DFT results

According to LAK on r2SCAN geometries, an H on metal at an O vacancy holding two H (charge 0) in amorphous gallium zinc oxide with an atomic Ga:Zn ratio of 1:1 (remark: such values missed their lab check, which had only other elements; a learned potential made the glass) has a size of the quadrupole coupling C_Q of ²H (mean over 4 sites) of 0.062 MHz, a size of the quadrupole coupling C_Q of ²H (lowest of 4 sites) of 0.044 MHz, a size of the quadrupole coupling C_Q of ²H (highest of 4 sites) of 0.083 MHz and a scatter (1σ) of the size of the quadrupole coupling C_Q of ²H (over 4 sites) of 0.019 MHz.
At the HSE06 on r2SCAN geometries level, an H on metal at an O vacancy holding one H (charge +1) in a-InGaZnO4 (cooling rate 3 K/ps) (remark: such values missed their lab check, which had only other elements; a learned potential made the glass; some sites include a lasting rearrangement of the glass) shows a size of the quadrupole coupling C_Q of ²H (mean over the 3 sites where it's bonded to 1 In and 1 Ga) of 0.079 MHz and a size of the quadrupole coupling C_Q of ²H (mean over the 5 sites where it's bonded to 1 In and 1 Zn) of 0.049 MHz.
According to LAK on r2SCAN geometries, an H on metal at an O vacancy holding two H (charge 0) in amorphous indium gallium oxide with an atomic In:Ga ratio of 2:1 (remark: such values missed their lab check, which had only other elements; a learned potential made the glass) has a size of the quadrupole coupling C_Q of ²H (mean over 4 sites) of 0.042 MHz, a size of the quadrupole coupling C_Q of ²H (lowest of 4 sites) of 0.031 MHz, a size of the quadrupole coupling C_Q of ²H (highest of 4 sites) of 0.057 MHz and a scatter (1σ) of the size of the quadrupole coupling C_Q of ²H (over 4 sites) of 0.011 MHz.
At the HSE06 on r2SCAN geometries level, a hydroxyl's H at interstitial H (charge +1) in amorphous indium gallium oxide with an atomic In:Ga ratio of 1:2 (remark: such values missed their lab check, which had only other elements; a learned potential made the glass; some sites include a lasting rearrangement of the glass) shows a size of the quadrupole coupling C_Q of ²H (mean over 8 sites) of 0.225 MHz, a size of the quadrupole coupling C_Q of ²H (lowest of 8 sites) of 0.161 MHz, a size of the quadrupole coupling C_Q of ²H (highest of 8 sites) of 0.289 MHz and a scatter (1σ) of the size of the quadrupole coupling C_Q of ²H (over 8 sites) of 0.042 MHz.
According to LAK on r2SCAN geometries, a hydroxyl's H at interstitial H (charge +1) in amorphous In-Ga-Zn oxide (In:Ga:Zn = 1:3:2) (remark: such values missed their lab check, which had only other elements; a learned potential made the glass) has a size of the quadrupole coupling C_Q of ²H (mean over 21 sites) of 0.243 MHz, a size of the quadrupole coupling C_Q of ²H (lowest of 21 sites) of 0.161 MHz, a size of the quadrupole coupling C_Q of ²H (highest of 21 sites) of 0.298 MHz, a scatter (1σ) of the size of the quadrupole coupling C_Q of ²H (over 21 sites) of 0.044 MHz, a size of the quadrupole coupling C_Q of ²H (mean over the 4 sites where its O is bonded to 1 In and 1 Ga) of 0.222 MHz and a size of the quadrupole coupling C_Q of ²H (mean over the 3 sites where its O is bonded to 1 In, 1 Ga and 1 Zn) of 0.261 MHz.
According to HSE06 on r2SCAN geometries, a hydroxyl's H at interstitial H (charge +1) in amorphous mixed oxide of indium, gallium and zinc in the atomic proportions 3:1:1 (remark: such values missed their lab check, which had only other elements; a learned potential made the glass; some sites include a lasting rearrangement of the glass) has a size of the quadrupole coupling C_Q of ²H (mean over 16 sites) of 0.253 MHz, a size of the quadrupole coupling C_Q of ²H (lowest of 16 sites) of 0.178 MHz, a size of the quadrupole coupling C_Q of ²H (highest of 16 sites) of 0.302 MHz and a scatter (1σ) of the size of the quadrupole coupling C_Q of ²H (over 16 sites) of 0.038 MHz.
At the LAK on r2SCAN geometries level, an H on metal at interstitial H (charge -1) in amorphous indium gallium oxide with an atomic In:Ga ratio of 3:1 (remark: such values missed their lab check, which had only other elements; a learned potential made the glass; some sites aren't minima in HSE06; some sites include a lasting rearrangement of the glass; most sites probably have a lower form) shows a size of the quadrupole coupling C_Q of ²H (mean over 16 sites) of 0.067 MHz, a size of the quadrupole coupling C_Q of ²H (lowest of 16 sites) of 0.034 MHz, a size of the quadrupole coupling C_Q of ²H (highest of 16 sites) of 0.114 MHz and a scatter (1σ) of the size of the quadrupole coupling C_Q of ²H (over 16 sites) of 0.021 MHz.
According to r2SCAN, a hydroxyl's H at interstitial H (charge +1) in amorphous Ga-Zn oxide (Ga:Zn = 1:2) (remark: such values missed their lab check, which had only other elements; a learned potential made the glass; most sites include a lasting rearrangement of the glass) has a size of the quadrupole coupling C_Q of ²H (mean over 8 sites) of 0.255 MHz, a size of the quadrupole coupling C_Q of ²H (lowest of 8 sites) of 0.187 MHz, a size of the quadrupole coupling C_Q of ²H (highest of 8 sites) of 0.288 MHz and a scatter (1σ) of the size of the quadrupole coupling C_Q of ²H (over 8 sites) of 0.036 MHz.